Q: What does DFT-r2SCAN give for the (20-21) surface plane of η-Ni<sub>3</sub>Ti (space group P6<sub>3</sub>/mmc, no. 194) (without spin polarization)?
A: The surface formation energy is 2.71 J/m2.

Task: estimate the DFT-r2SCAN result for the (110) surface plane of Ca<sub>4</sub>S<sub>5</sub>Sn (space group I4/mmm, no. 139).
Answer: surface formation energy 0.44 J/m2

Q: What does r2SCAN+rVV10 give for the (010) surface plane of Se<sub>5</sub>Y<sub>2</sub> (space group Cmcm, no. 63)?
A: The surface formation energy is 0.18 J/m2.

Task: estimate the DFT-r2SCAN result for the (110) surface plane of K<sub>2</sub>NdO<sub>15</sub>P<sub>5</sub> (space group Cc, no. 9).
Answer: surface formation energy 0.74 J/m2

Q: What does r2SCAN+U give for the (0001) surface plane of ilmenite-type CuO<sub>3</sub>V (space group R-3, no. 148)?
A: The surface formation energy is 0.50 J/m2.

Task: estimate the DFT-r2SCAN result for the (021) surface plane of AuBaMg<sub>11</sub> (space group C2/m, no. 12).
Answer: surface formation energy 0.75 J/m2

Task: estimate the r2SCAN+rVV10 result for the (310) surface plane of B<sub>2</sub>Fe<sub>5</sub> (space group C2/c, no. 15).
Answer: surface formation energy 2.90 J/m2

Task: estimate the DFT-r2SCAN result for the (110) surface plane of Al<sub>2</sub>S<sub>2</sub>Te (space group I4<sub>1</sub>md, no. 109).
Answer: surface formation energy 0.55 J/m2

Task: estimate the DFT-r2SCAN result for the (10-11) surface plane of Fe<sub>3</sub>GaTa<sub>2</sub> (space group P6<sub>3</sub>/mmc, no. 194).
Answer: surface formation energy 2.76 J/m2

Task: estimate the DFT-r2SCAN result for the (201) surface plane of CaIrMg<sub>4</sub> (space group Pmma, no. 51).
Answer: surface formation energy 0.82 J/m2

Task: estimate the DFT-r2SCAN result for the (11-1) surface plane of BLaO<sub>6</sub>W (space group P2<sub>1</sub>, no. 4).
Answer: surface formation energy 0.78 J/m2

Q: What does DFT-r2SCAN give for the (110) surface plane of CaSnO<sub>3</sub> (calcium tin oxide) (space group I4/mcm, no. 140)?
A: The surface formation energy is 1.25 J/m2.

Task: estimate the DFT-r2SCAN result for the (40-1) surface plane of AsGe<sub>2</sub>Mg<sub>2</sub>P<sub>3</sub> (space group C2, no. 5).
Answer: surface formation energy 0.85 J/m2

Task: estimate the DFT-r2SCAN result for the (10-11) surface plane of GeO<sub>16</sub>Si<sub>7</sub> (space group P3<sub>1</sub>21, no. 152) (remark: may be polar).
Answer: surface formation energy 2.15 J/m2

Task: estimate the DFT-r2SCAN result for the (121) surface of ErZn2 (space group Imma).
Answer: surface formation energy 1.26 J/m2

Task: estimate the DFT-r2SCAN result for the (130) surface plane of IrNb<sub>5</sub> (space group Cmmm, no. 65).
Answer: surface formation energy 2.73 J/m2